First-principles data

r2SCAN meta-GGA gives In-for-Ta substitution in amorphous TaB<sub>2</sub> (arithmetic mean over sites) (remark: not checked against measurements; a learned potential made the glass; some hops end in hardly any well; only 2 sites gave a value; sites were chosen for an easy hop of the host's atom) a barrier to hop into a neighbouring Ta vacancy of 0.67 eV and an activation energy of the vacancy hop relative to Ta's own (barrier difference less binding) of -1.93 eV.